Computed values

Formula	Symmetry	System	Method	Remark	Result
zinc-blende CdTe	F-43m	Cl on Te's site next to P on Te's site, charge 0, Cs symmetry, atom: the defect's Cl, with 3 Cd as neighbours	r²SCAN	-	largest principal self-force constant with all other atoms frozen 2.08 eV/Å²; on-site force constant along the intermediate principal axis (all other atoms fixed) 1.92 eV/Å²; on-site IFC (softest axis, other atoms fixed) 1.01 eV/Å²
substitutional Ag on the Zr site in amorphous Ni50Zr50	-	mean across local environments, one per site	PBEsol on r2SCAN geometries	not checked against measurements; a learned potential made the glass; only 1 site gave a value; sites were chosen for an easy hop of the host's atom	impurity–vacancy binding energy with a neighboring V_Zr (positive values mean attraction) -0.18 eV; activation barrier for a jump into an adjacent vacant Zr site 0.36 eV
amorphous In-Zn oxide (In:Zn = 1:5)	-	Zn atom (bonded to 4 O; 3.56 Å from the defect) at an O vacancy holding two H (charge 0; as two H on metals; the missing O was bonded to 4 Zn; nearest metals Zn at 1.9 Å, Zn at 1.9 Å, Zn at 2.3 Å, Zn at 2.4 Å and Zn at 3.1 Å)	r²SCAN	such values missed their lab check; a learned potential made the glass	nuclear quadrupole coupling constant C_Q of ⁶⁷Zn 23.1 MHz; asymmetry parameter η of the electric field gradient tensor 0.66
intermediate in the gas-phase formation of Ti(CH3)I3 and Ga(CH3)2I from TiI4 and Ga(CH3)3 via ligand exchange	-	2S+1 = 1, both reactant-side and product-side bonds present	PBE0-D3(BJ)//ωB97X-D3(BJ)	not checked against measurements	298 K enthalpy referenced to the isolated reactants -4.8 kJ mol⁻¹
[Fe(C7H6N2)(H2O)5]3+ (solvent: water)	-	octahedral, sextet, ligand bound by 1 ring N, protonated at ring N; ligand, in any protonation state: benzimidazole	B3LYP-D4/C-PCM with no outer waters	-	highest harmonic vibrational frequency 3808 cm^-1
TiBr4 adsorbed on Si(111)-(1×1)-H with monolayer H termination of the top Si atoms	-	molecular adsorption, coverage 0.87 nm⁻²	HSE06-D3//r2SCAN+rVV10	not checked against measurements	ΔE_ads (negative means binding) -0.60 eV
antipolar Pbca ZrO2 (010) slab in vacuum (5 cation layers)	-	orientation given in the axes of a 10.1 × 5.3 × 5.1 Å cell, both faces clean	PBEsol on r2SCAN+rVV10 geometries	not checked against measurements; it may have no barrier to the lower form; only metastable	surface energy (mean of both faces) 1.58 J/m^2; energy with respect to the bulk monoclinic (P21/c) phase 545.2 meV per cation; absolute vacuum-level difference between the two surfaces 0.00 eV
MFM capacitor at 0 V (ferroelectric: Pca21 Hf0.5Zr0.5O2 (001), both electrodes: Si-terminated CoSi2 (001))	-	8 cation planes thick, ordered alloy, fluorite-type CoSi2 strained to fit the film, abrupt single-domain model, polarization counted from cubic fluorite, with 1/2 O removed and 1/2 N added for each outermost cation at its top interface, polarized away from the top interface	r2SCAN+rVV10	not checked against measurements; the electrode is strained by up to 5.1%	change in conduction band offset at the top electrode relative to the stoichiometric interface -0.03 eV
monoclinic hafnium oxide	P2_1/c, #14	silicon–tin complex (Si_{Hf}–Sn_{Hf}), charge +1, spin 1/2, about C1 symmetry, nucleus: Sn with 6 O at 1.99 to 2.11 Å, part of the defect, 4.86 Å from the atom with the most spin	HSE06	the isotropic part lacks core polarization	isotropic component of the tin-119 hyperfine tensor 3.02 MHz; axial component b of the tin-119 hyperfine tensor (A∥ = A_iso + 2b) -0.25 MHz
bare Ta(110)	-	ordered monolayer of the phosphonic acid C10H6F17O3P (R-PO(OH)2 → RPO3* + H2, R = 1H,1H,2H,2H-perfluorodecyl)	rev-vdW-DF2	not checked against measurements; a small difference, which magnifies errors	ΔE_rxn per additional molecule for a coverage change from 2.61 to 3.26 nm⁻² (exothermic if negative) -5.9 eV; ΔE_rxn per additional molecule for a coverage change from 3.26 to 3.72 nm⁻² (exothermic if negative) -3.6 eV
sinoite (disilicon dinitride oxide)	-	iron incorporated on the silicon sublattice, total spin moment of 5 μB in the -1 charge state and 4 μB in the -2 charge state	r²SCAN	such values missed their lab check	Franck–Condon shift dFC in charge state -1, from the geometry of charge state -2 0.73 eV; Huang-Rhys parameter for charge state -1, from the relaxed geometry of charge state -2 13; ħΩ (charge -1, -1/-2 configuration coordinate) 45 meV; Franck–Condon shift dFC in charge state -2, from the geometry of charge state -1 0.70 eV; Huang-Rhys parameter for charge state -2, from the relaxed geometry of charge state -1 12; ħΩ (charge -2, -1/-2 configuration coordinate) 43 meV
C on Si's site with added F near the interface of nitrided SiO2 on the polar faces of 4H-SiC	-	3.2 Å into 4H-SiC from interface 1, Si face (0001) of 4H-SiC against nitrided SiO2	TASK	one site in one model; the passivant doesn't stay bonded at the defect; the same calculation in HSE06 missed its lab check	Et − Ev (+1/0), 4H-SiC 0.54 eV
grain-boundary diffusion of Cl along the (10-12)[1-210] symmetric tilt boundary of hcp Ru	-	-	RPBE	the same calculation in r2SCAN missed its lab check	energy of the segregated solute minus that at its most stable site in bulk Ru -0.91 eV
a shorted capacitor of polar (Pca21) Hf0.5Zr0.5O2 (111) between Pt(111) electrodes	-	6 cation planes thick, ordered alloy, fcc Pt strained to fit the film, abrupt single-domain model, polarization counted from cubic fluorite, with 1 O added for each outermost cation at its top interface, polarized away from the top interface	LDA on r2SCAN+rVV10 geometries	the same calculation in HSE06 missed its lab check; an electrode reconstructed	Φn (P pointing away from the interface) 2.63 eV; electron barrier height for polarization directed toward the interface 2.05 eV; Schottky barrier for holes ΦBp (P away from the contact) 1.32 eV; p-type SBH (polarization into the interface) 1.90 eV
tantalum trialuminide	I4/mmm, #139	oxygen–vacancy complex (O_{i}–V_{Ta}), D0_22 structure	LAK + defect scattering theory	not checked against measurements; only the initial slope, as a whole at.% may add far less; spin-orbit coupling would change it	average residual resistivity per at.% over crystal directions, dilute limit 89.5 μΩ cm per at.%
the gas-phase protolysis TiCpCl3 + CH3OH → Ti(CH3O)Cl3 + CpH	-	-	PW6B95-D3(BJ)//ωB97X-D3(BJ)	the same calculation in ωB97M-V missed its lab check on activation energies; part of the path wasn't followed, so the barrier may be higher	activation enthalpy at 298 K relative to the separated reactants on the singlet surface 108.0 kJ mol⁻¹
amorphous Ga-Zn-O with Ga:Zn = 1:5	-	O atom (bonded to 1 Ga and 3 Zn; 3.34 Å from the defect) at an O vacancy (charge 0; the missing O was bonded to 4 Zn; nearest metals Zn at 1.5 Å, Zn at 1.8 Å, Zn at 1.9 Å, Zn at 2.5 Å and Zn at 3.3 Å)	HSE06 on r2SCAN geometries	such values missed their lab check; a learned potential made the glass	¹⁷O quadrupolar coupling constant C_Q -4.81 MHz
M-phase (P21/c) HfO2 (-111) film with 6 layers of metal ions and vacuum on both sides	-	clean, 1 La-for-Hf substitution and 1 H interstitial per surface cell of 44 Å², dopants in the second cation layer	r2SCAN+rVV10	not checked against measurements	mean bond-vector displacement upon doping in cation plane 1 from the face nearest the dopants 0.10 angstrom; mean bond-vector displacement upon doping in cation plane 2 from the face nearest the dopants 0.25 angstrom; mean bond-vector displacement upon doping in cation plane 3 from the face nearest the dopants 0.12 angstrom; mean bond-vector displacement upon doping in cation plane 4 from the face nearest the dopants 0.03 angstrom; mean bond-vector displacement upon doping in cation plane 5 from the face nearest the dopants 0.01 angstrom; mean bond-vector displacement upon doping in cation plane 6 from the face nearest the dopants 0.01 angstrom
dissociation of adsorbed SiH2I2 into adsorbed SiHI2 and H on the Ni-covered, Si-terminated NiSi2(111) surface (15.6 Ni nm⁻²)	-	lateral cell area: 1.15 nm²	r2SCAN+rVV10//rev-vdW-DF2	the same calculation in rev-vdW-DF2 missed its lab check on clean surfaces' barriers; it binds differently on the clean surface	transition-state destabilization relative to the clean surface, both energies referenced to the gas (positive = less stable) -3.22 eV
[Ce(C3H2O4)3(H2O)2]3- in aqueous media	-	distorted square antiprismatic, doublet, ligand bound by 6 carboxyl O; ligand, in any protonation state: malonate	B3LYP-D4/C-PCM with no outer waters	-	bond distance from cerium to the nearest carboxyl oxygen of the ligand 2.440 angstrom; longest Ce–O(carboxyl) bond length 2.631 angstrom; shortest Ce–Ow bond distance 2.641 angstrom; longest Ce–OH2 bond length 2.661 angstrom
N2 adsorbed on Ir(111) with a precoverage of 2.9 PF3 nm⁻²	-	lateral cell area: 1.03 nm²	RPBE//rev-vdW-DF2	the same calculation in rev-vdW-DF2 missed its lab check on clean surfaces	binding energy to the surface (negative if bound) -0.14 eV; adsorption energy relative to that on the clean surface (positive = destabilized) 0.03 eV
gas-phase reaction Ru(EtCp)(dmpd) + SiH(NH2)3 → RuH(EtCp) + Si(NH2)3(CH(C(CH2)(CH3))2)	-	second reactant: a molecular model of a hydride on nitride; surface modeled: silicon nitride; dmpd: 2,4-dimethylpentadienyl	ωB97X-D3(BJ)	-	new Ru–H bond length in the first product 1.66 angstrom; Mayer bond order of the new Ru-H bond in the first product 0.91; q_Hirshfeld(Ru) in product 1 0.29 e; r(Si–C) for the bond formed in the second product 1.90 angstrom; Si-C Mayer BO (bond formed, product 2) 0.94; Si Hirshfeld charge (product 2) 0.45 e
(110) surface of RuAl with 4.0 terrace F per nm²	-	etch step *RuF2 + *F → RuF3(g) (the Ru is an adatom, and takes F from the terrace), A = 1.00 nm² per surface cell	transition-state theory on r2SCAN+rVV10	not checked against measurements; a higher saddle may lie on the way; r2SCAN+rVV10's magnetism here may be an artefact; the products lie above the transition state	log10 of the barrier-crossing rate constant in s⁻¹ at 25 °C -5.8; log10 of the barrier-crossing rate constant in s⁻¹ at 250 °C 2.3; log10 of the barrier-crossing rate constant in s⁻¹ at 600 °C 6.6
amorphous Ga2O3	-	O atom (bonded to 3 Ga; 2.70 Å from the defect) at an O vacancy (charge 0; the missing O was bonded to 3 Ga; nearest metals Ga at 1.6 Å, Ga at 1.8 Å, Ga at 2.1 Å, Ga at 3.1 Å and Ga at 3.3 Å)	HSE06 on r2SCAN geometries	such values missed their lab check; a learned potential made the glass	¹⁷O quadrupolar coupling constant C_Q 6.20 MHz
amorphous In-Zn oxide (In:Zn = 1:1)	-	In atom (bonded to 6 O; 3.94 Å from the defect) at interstitial H (charge -1; as H on metal; nearest metals In at 1.8 Å, In at 2.7 Å, Zn at 2.9 Å, In at 2.9 Å and Zn at 3.5 Å)	r²SCAN	not checked against measurements; a learned potential made the glass; the structure isn't a minimum in HSE06; usually not the lowest form at this charge; without the cell's charged background, about 0.2 eV higher per unit of positive charge; with the core hole its sign may differ	In 1s XPS binding energy shift (initial-state approximation) referenced to the mean of all In sites in the defect-free film 0.01 eV; initial-state In 1s core-level binding energy shift relative to the same atom in the defect-free structure -0.08 eV
ZrN (100) surface, bare before adsorption, with 9.5 × 10¹⁴ F atoms/cm² adsorbed	-	reaction F(g) → F(surface), A = 0.84 nm² per surface cell	rev-vdW-DF2//r2SCAN+rVV10	not checked against measurements; a rebuilt layer, which a real surface needn't reach	integral reaction energy at this coverage, averaged from zero coverage -5.77 eV
amorphous Ga-Zn-O with Ga:Zn = 2:1	-	Ga atom (bonded to 4 O; 2.64 Å from the defect) at interstitial H (charge +1; as a hydroxyl; nearest metals Ga at 2.4 Å, Ga at 2.4 Å, Ga at 2.6 Å, Ga at 2.9 Å and Ga at 2.9 Å)	LAK on r2SCAN geometries	such values missed their lab check; a learned potential made the glass; includes a lasting rearrangement of the glass	⁷¹Ga quadrupolar coupling constant C_Q 13.2 MHz
the reaction CH3CH2OH* → CH3CHOH* + H* on Rh(111) precovered with 3.0 CH2CHCH2 per nm²	-	1.01 nm² cell	RPBE//rev-vdW-DF2	any barrier to entering the layer is left out	apparent activation barrier, referenced to the gas-phase reactant 1.42 eV
interstitial H in amorphous In-Si-O with an In/Si atomic ratio of 14/1	-	-	r²SCAN	a learned potential made the glass; not checked against measurements; leaves out levels buried in the valence band; some of its traps are shallow in r2SCAN, and may ionise in a larger cell	spread (standard deviation) across sites of the occupied Kohn–Sham defect state for a hydroxyl next to two trapped electrons, charge state -1 0.28 eV
substitutional Sn on the Ru site in amorphous Ru80P20	-	mean across local environments, one per site	r²SCAN	this method missed its lab check; a learned potential made the glass; some hops end in hardly any well; only 2 sites gave a value; sites were chosen for an easy hop of the host's atom	Ea(vacancy hop) − Ea(Ru self-hop), from barrier difference minus vacancy binding -0.65 eV
amorphous In-Zn oxide (In:Zn = 1:2)	-	In atom (bonded to 6 O; 3.80 Å from the defect) at interstitial H (charge -1; as H on metal; nearest metals Zn at 1.6 Å, In at 1.9 Å, Zn at 2.1 Å, Zn at 2.6 Å and Zn at 3.2 Å)	r²SCAN	such values missed their lab check, which had only other elements; a learned potential made the glass; usually not the lowest form at this charge	¹¹⁵In NMR quadrupolar coupling parameter C_Q 160 MHz; asymmetry parameter η of the electric field gradient tensor 0.29
cubic yttrium oxide	Ia-3, #206	copper incorporated on the yttrium sublattice, charge +2, spin 1, on the Y site with 6 O at a mean 2.28 Å, about C1 symmetry, nucleus: O with 1 Cu at 1.88 Å and 3 Y at 2.29 to 2.40 Å, 3.05 Å from the atom with the most spin	HSE06	a lower, rearranged state exists	smallest-magnitude principal value of the ¹⁷O hyperfine tensor 0.90 MHz; ¹⁷O HFC principal value Aii (second largest in magnitude) 1.07 MHz; oxygen-17 hyperfine interaction tensor eigenvalue farthest from zero -5.37 MHz; core contribution to the ¹⁷O Fermi contact term 1.63 MHz